In experiments on unstrained AlP (F-43m), the smallest direct gap is 3.6 eV (298 K). Calculations on zincblende AlP [F$\bar{4}$3m] (-2% biaxial strain in the (001) plane) with GW (G0W0 from PBE) yield a computed smallest direct gap of 4.231 eV. With HSE03, we obtain for AgScO$_{2}$ [P6$_{3}$/mmc] a computed smallest direct gap of 3.976 eV.